Calculated properties

Crystal & Symmetry & Method & Result \\
\hline
Hf5Rh6Au & Immm & r²SCAN & states at the Fermi level 0.49 per eV per atom \\
rhombohedral Ag-Zn-Al compound Ag$_{3}$ZnAl$_{3}$ & R3m, No. 160 & r²SCAN & nearest neighbours (Ag–Al) 2.67 Å; nearest neighbours (Zn–Al) 2.69 Å \\